Simulation summary

Formula & Space group & Method & K$_0$ [GPa] \\
\hline
monoclinic Y$_6$GeTe$_3$S$_2$ & C2/m, no. 12 & r²SCAN+rVV10 & 76 \\
MoAl4 & Cm & r2SCAN & 120 \\
monoclinic SrCa$_2$MoO$_6$ & P2$_1$/c, no. 14 & r2SCAN & 111 \\
rhombohedral SrCuAu$_4$Ga$_2$ & R$\bar{3}$m, no. 166 & r2SCAN & 80 \\
orthorhombic Y$_3$AlTe$_6$ & Cmc2$_1$, no. 36 & r²SCAN+rVV10 & 46 \\
hexagonal SrInAsO & P6$_3$mc, no. 186 & r2SCAN & 58 \\
rhombohedral CaSc$_2$Au$_4$Al & R$\bar{3}$m, no. 166 & r2SCAN & 72 \\
cubic Nb$_6$WSn & Pm$\bar{3}$, no. 200 & r2SCAN & 189 \\